initially bare tetragonal SrTiO3(001), TiO2-ended, after replacing 2.5 O per nm² by S, 1.21 nm² cell / r2SCAN+rVV10 (remark: a rebuilt layer, which a real surface needn't reach) / number of broken back bonds in the cell: 18
initially bare Si0.5Ge0.5(100), with buckled dimers (p(2×2)), after adsorbing 8.2 H per nm², 1.23 nm² cell / r2SCAN+rVV10 (remark: a rebuilt layer, which a real surface needn't reach; one random arrangement of the alloy) / number of broken back bonds in the cell: 1
Br adsorbed on clean InP(110), coverage 8.2 nm⁻², 1.47 nm² cell / r2SCAN+rVV10 (remark: a rebuilt layer, which a real surface needn't reach) / number of broken back bonds in the cell: 6
α-quartz SiO2(10-10) with 7.6 vicinal silanols per nm², after adsorbing 4.6 HF per nm², 1.31 nm² cell / r2SCAN+rVV10 / number of broken back bonds in the cell: 0